First-principles data

r2SCAN-D4//ωB97X-D3(BJ) gives the gas-phase dissociative ionization e⁻ + AlH2(NEt2) → AlH(NEt2)⁺ + H + 2 e⁻ (remark: not checked against measurements) a thermochemical threshold at 0 K of 9.62 eV.